DFT results

[r²SCAN+rVV10+SOC] Sc2GaInN4 [R3m]: volume = 13.9 Å³/atom
[LDA] AgAuCl6 [R-3], (0001) biaxial strain, ε = -1.5%: volume = 21.0 Å³/atom
[r²SCAN+D3(BJ)] HfCl2 [R3m]: volume = 20.8 Å³/atom
[PBEsol] TaHfB4 [Pmmm]: volume = 9.3 Å³/atom
[LDA] Be2Na2AsP [C2/m]: volume = 17.0 Å³/atom
[BEEF-vdW] Mo9Ti2Ta [Immm]: volume = 16.0 Å³/atom
[SevenNet-l3i5 (machine-learned potential)] Pt2ZrCa [P4/mmm]: volume = 20.6 Å³/atom
[PBEsol] ordered GaAs0.25Sb0.75 [I-42m]: volume = 27.0 Å³/atom